Computed values

Task: estimate the LDA result for Hg3GeS2Se2 (space group #65) (remark: doubtful: it includes the strain energy of another functional's geometry).
Answer: formation energy -0.18 eV per atom

Task: estimate the AM05 result for Sn5Ge10C (space group #156) (remark: doubtful: it includes the strain energy of another functional's geometry).
Answer: formation energy 0.29 eV per atom